PBEsol + Kubo-Greenwood predicts that randomly located chromium vacancy defects (V_Cr) in trichromium silicide (Cr3Si) [Pm-3n] (6.2 per 100 lattice sites, or 8% of the Cr sites, begun with parallel moments, atoms at rest, averaged over directions, two spin channels in parallel) (remark: spin mixing could raise it; from only one cell) has a residual resistivity of 104 μΩ cm and a residual resistivity per defect concentration of 17 μΩ cm per % of sites.
ωB97X-D3(BJ) predicts that oxygen atom transfer between Pt(CH3)2(CO)2 and N2O to give PtO(CH3)2(CO)2 and N2 in the gas phase (remark: a species has a lower, rearranged form) has a reaction entropy at 298 K and 1 bar of 4.9 J/(mol K) and a zero-point contribution to the reaction enthalpy of -6.7 kJ/mol.